Calculated properties

A two-dimensional (2D) nanosheet of SnAsTe₃ in R3m (2 layers) was studied in r2SCAN+rVV10+SOC, where its work function equals 4.95 eV.
A slab cut parallel to the (110) plane of Cs₂TcBr₆ (about 11 Å thick (on the ordered crystal's own axes)) was studied in DFT (PBEsol), where its work function equals 5.32 eV.